Task: estimate the r2SCAN meta-GGA result for orthorhombic Pt3Ni2Co3 (Immm).
Answer: modulus of rigidity 94.7 GPa, Young's modulus 248 GPa, Poisson's coefficient ν 0.31, crystallographic density Dx 14.4 g/cc, bulk modulus (K) 215 GPa and universal elastic anisotropy (AU) 0.91

Task: estimate the r2SCAN meta-GGA result for trigonal ordered Ba0.5Sr0.5PdIn (P-3m1).
Answer: V/N 28.6 Å³/atom

Q: What does r2SCAN shifted to the HSE06 gap give for rhombohedral La2H4Po (R-3m)?
A: The theoretical onset–gap separation (E_onset − E_gap) is 0.31 eV, the threshold energy for direct absorption of 10 per micrometer is 2.53 eV, the direct absorption coefficient at 589 nm is 0.00 per μm and the limiting efficiency of a 0.5-micrometre-thick solar cell based on the direct absorption spectrum is 11.7 %.

Q: What does r2SCAN meta-GGA give for monoclinic MgAm2B2O6 (C2/m)?
A: The E_VBM − E_VBM(opposite spin) is 4.56 eV and the conduction band edge splitting ΔEc between spin channels is 0.43 eV.

Q: What does r2SCAN+rVV10 give for monoclinic GaY4SbTe2 (P2/m)?
A: The real part ε1 of the complex permittivity for 633 nm light is 4.2 and the imaginary part of the relative permittivity at 633 nm is 8.2.

Task: estimate the r2SCAN meta-GGA result for monoclinic Ag2AsS2 (C2/m).
Answer: electric field gradient Vzz at As 14.7 ×10²¹ V/m², ηQ(As) 0.66, magnitude of the As quadrupole coupling constant 111 MHz and As NQR frequency ν_NQR (highest line) 59.2 MHz

Task: estimate the r2SCAN meta-GGA result for orthorhombic Ga9Rh2Ba3 (Immm).
Answer: σ_abs/V for a small spherical nanoparticle in water at λ = 400–700 nm 18 μm²/μm³ and σ_abs/V for a small spherical nanoparticle in water at λ = 700–1350 nm 5.3 μm²/μm³

Q: What does r2SCAN meta-GGA give for tetragonal Au4AgSc5 (P4/mmm)?
A: The modulus of rigidity is 40.8 GPa, the Young's modulus is 109 GPa, the Poisson's coefficient ν is 0.33, the crystallographic density Dx is 9.55 g/cc, the bulk modulus (K) is 110 GPa and the universal elastic anisotropy (AU) is 0.55.

Task: estimate the r2SCAN meta-GGA result for hexagonal ZnCaGe (P-6m2).
Answer: free-carrier plasma frequency 2.18 eV, root mean square (RMS) electron velocity on the Fermi surface 3.68 ×10⁵ m/s, bulk resistivity × electron mean free path 47.2 ×10⁻¹⁶ Ω m², lowest Drude plasma frequency 1.29 eV, largest principal value of ωp 2.51 eV and ρλ product along the best axis 39.3 ×10⁻¹⁶ Ω m²

Task: estimate the r2SCAN meta-GGA result for monoclinic Pd2Hf3Si4 (C2/m).
Answer: 5d-projected local density of states at the Fermi level per eV per hafnium atom 0.70, 4d-projected local density of states at the Fermi level per eV per palladium atom 0.16 and 3p-projected local density of states at the Fermi level per eV per silicon atom 0.11

Task: estimate the r2SCAN shifted to the HSE06 gap result for Tl2MgPu3O12 (C2/m).
Answer: long-wavelength refractive index 2.20, high-frequency dielectric constant ε∞ 4.86, 589 nm refractive index 2.37, optical birefringence (λ → ∞) 0.135, Δn(589 nm) 0.293 and threshold energy for direct absorption of 1 per micrometer 2.58 eV

Q: What does r2SCAN shifted to the HSE06 gap give for triclinic Y2MoO12Se3 (P-1)?
A: The n (λ = 589 nm, E at 36° to a) is 2.01, the index of refraction at 589 nm almost perpendicular to the ab-plane is 2.09 and the refractive index at 589 nm in a direction 39° from the b axis is 2.18.

Task: estimate the r2SCAN meta-GGA result for orthorhombic AgY2KS4 (Cmcm).
Answer: conduction-band effective mass 0.82 m0

Task: estimate the r2SCAN+SOC result for monoclinic ordered Cd0.5Zn0.5Te (Cm).
Answer: valence-band spin-splitting energy 0.00 meV, spin-splitting coefficient αVB 0.16 eV Å, conduction-band spin splitting Δc 0.00 meV and conduction-band spin-splitting coefficient α 0.17 eV Å

Q: What does r2SCAN+U give for HgCoNpO6 (P-31c)?
A: The energy separation ΔE to the next valence band is 0.00 eV.

Task: estimate the r2SCAN+rVV10 result for monoclinic ScLiKBr5 (C2/c).
Answer: electric field gradient Vzz at K 1.87 ×10²¹ V/m², ηQ(K) 0.75, magnitude of the K quadrupole coupling constant 2.73 MHz, K NQR frequency ν_NQR (highest line) 1.49 MHz, electric field gradient Vzz at Li 0.033 ×10²¹ V/m² and ηQ(Li) 0.54

Q: What does r2SCAN meta-GGA give for rhombohedral ZrScS2 (R3m)?
A: The formation energy is -1.89 eV atom⁻¹.

Task: estimate the r2SCAN+U result for triclinic PuInKCl5 (P-1).
Answer: V/N 33.8 Å³/atom

Q: What does r2SCAN meta-GGA give for orthorhombic ordered Mg0.6Zn0.4 (Immm)?
A: The ⟨q_Bader⟩(Mg) is 1.44 e and the ⟨q_Bader⟩(Zn) is -2.16 e.

Task: estimate the r2SCAN meta-GGA result for orthorhombic MnSrS2 (Cmcm).
Answer: c-axis hole effective mass 0.78 m0, a-axis hole mass mh,a 3.8 m0 and hole eff. mass (b direction) 10 m0

Q: What does r2SCAN+U shifted to the HSE06 gap give for monoclinic KCrCO7P (P21)?
A: The theoretical onset–gap separation (E_onset − E_gap) is 0.11 eV, the threshold energy for direct absorption of 10 per micrometer is 2.65 eV, the direct absorption coefficient at 589 nm is 0.00 per μm and the limiting efficiency of a 0.5-micrometre-thick solar cell based on the direct absorption spectrum is 13.8 %.

Q: What does r2SCAN meta-GGA give for Li2CuPdCl6 (P1)?
A: The VB1–VB2 splitting in the spin channel of the VBM is 0.10 eV.

Q: What does r2SCAN meta-GGA give for monoclinic V2Pd2O7 (C2/c)?
A: The number of electrons in occupied 4d states per Pd atom is 8.4, the normalized first moment of the occupied Pd 4d projected density of states about the VBM is -1.79 eV, the number of electrons in occupied 3d states per V atom is 3.0, the normalized first moment of the occupied V 3d projected density of states about the VBM is -4.22 eV, the number of electrons in occupied 2p states per O atom is 4.8 and the normalized first moment of the occupied O 2p projected density of states about the VBM is -3.80 eV.

Task: estimate the r2SCAN meta-GGA result for Sc5Pt4Al (P4/mmm).
Answer: lightness in the CIE L*a*b* color space 75, colour parameter a* 0.00, CIELAB b* 22 and C*ab 22